Fe3(AsO4)2(O2)4 (P-1); r²SCAN+U; electrons per atom (filled shells, O 2p) 4.5; band centre from the valence band top (filled shells, O 2p) -4.13 eV
Cu₂MgGeSe₄ (I-42m); r²SCAN; hole polaron mass 0.72 m_e
AuSb₂Xe₂F₁₂ (P-1); r²SCAN+rVV10; field gradient Vzz (Au) -15.0 ×10²¹ V/m²; field gradient's asymmetry (Au) 0.80; quadrupole coupling size (Au) 198 MHz; highest NQR line (Au) 109 MHz
NiC₂N₄H₂ (Pnnm), temperature: 300 K; r²SCAN; four phonon percent of heat carrying phonons scattering 8; tunnelling percent of conductivity 4
tetragonal NbP(001)/orthorhombic Ag₃PSe₄(010) interface; r²SCAN+rVV10; interface dipole -0.43 eV
LiSbF₆ (R-3), silicon substituting for antimony (SiSb), Δμ at the growth limit of lowest defect ΔH_f; r²SCAN with HSE06 band edges; formation energy with Fermi level at valence band top (charge -1) 4.66 eV
AuInS₂ (gold indium sulfide) (Pnma), 197Au Mössbauer spectrum; r²SCAN+rVV10; quadrupole splitting (Au) -5.26 mm/s; field gradient Vzz (Au) -49.4 ×10²¹ V/m²; field gradient's asymmetry (Au) 0.14
intermetallic Pt₂AuZn₈ (Immm); r²SCAN; field gradient Vzz (Au) -8.72 ×10²¹ V/m²; field gradient's asymmetry (Au) 0.41; quadrupole coupling size (Au) 115 MHz; highest NQR line (Au) 59.3 MHz
ZnInGaO4 (R3m), B on In's site, in the growth that favours it most; r²SCAN with HSE06 band edges; formation energy with Fermi level at valence band top (charge 0) 2.96 eV
NdMnSi (neodymium manganese silicide) (P4/nmm); r²SCAN; field gradient Vzz (Mn) -0.01 ×10²¹ V/m²; field gradient Vzz (Si) 0.67 ×10²¹ V/m²; field gradient's asymmetry (Si) 0.00
Sr₂MgSb₂ (strontium magnesium antimonide) (Cmc2₁), antimony vacancy (VSb), position 4a, x/a = 0, y/b = 0.44, z/c = 0.79; DD-RSH-CAM; transition level above valence band (+2/+1) 0.54 eV; transition level below conduction band (+2/+1) 0.94 eV; transition level above valence band (+1/0) 1.42 eV; transition level below conduction band (+1/0) 0.05 eV
GdNb2O6 (P-1); r²SCAN; effective density of valence states at 300 K 1.6e+20 per cm³; distance to the next valence band of its spin 0.13 eV